First-principles data

Within DFT-HSE06, B on C's site next to B on Si's site in 3C-SiC (F-43m) (in its lowest form at each charge) (remark: not checked against measurements) is found to have a V_rel (q = 0) of 0.0 Å3, a slope of the defect formation energy versus biaxial strain in the (001) plane (tensile positive) for charge state 0 of 0 meV/%, a strain sensitivity of the defect formation energy under [110] uniaxial tensile stress, signed minimum over orientations (q = 0) of -1 meV/% and a maximum ∂E_form/∂ε over orientations, uniaxial tension along [110] with lateral relaxation, charge state 0 of 1 meV/%.

Within DFT-HSE06, a platinum interstitial defect in wurtzite GaN (P63mc) (global-minimum configuration found for each charge state) (remark: not checked against measurements) is found to have a V_rel (q = +2, EF = VBM) of 23.1 Å3, a relaxation volume (charge state +2, electron reservoir at the CBM) of 35.3 Å3, a sensitivity of the defect formation energy to biaxial tensile strain in the (001) plane, charge state +2, electron chemical potential at the VBM of -436 meV/%, a minimum ∂E_form/∂ε over orientations, uniaxial tension along [100] with lateral relaxation, charge state +2, Fermi level at Ev of -150 meV/% and a max. dE_f/dε over orientations (uniaxial stress ∥ [100], tensile ε > 0, q = +2, EF = E_VBM) of -144 meV/%.

Lithium on a lattice site in W (Im-3m) was studied in DFT-r2SCAN, where its relaxation volume V_rel calculated with a supercell of 216 lattice sites equals -3.0 Å3, its distance from the point-defect atom to the closest tungsten atom equals 2.76 Å and its Bader net charge of the lithium atom forming the defect equals 0.83 e.

Rhodium on a lattice site in Cu (Fm-3m) was studied in DFT-r2SCAN (remark: the same calculation in PBEsol missed its lab check), where its relaxation volume equals 3.0 Å3, its strain derivative of the formation energy under tensile biaxial strain in the (111) plane equals -40 meV/% and its ∂E_form/∂ε for [100] uniaxial loading with free lateral relaxation, tensile strain positive equals -5 meV/%.